Formula	Symmetry	Case	Method	Remark	Total energy with respect to the P-6m2 configuration with 33% unlike-atom pairs [meV per atom]
ordered GaSe0.5S0.5	P3m1	P3m1 ordered phase, 33% dissimilar pairs	optB88-vdW	doubtful: it includes the strain energy of another functional's geometry	-0.385
ordered AlSe0.5S0.5	P-6m2	P-6m2 ordered phase, 0% dissimilar pairs	PBE+D3(BJ)	-	-0.225